Calculations on silicon diiodide in P3̄m1 with r²SCAN+rVV10 yield a ΔHf of -0.04 eV per atom.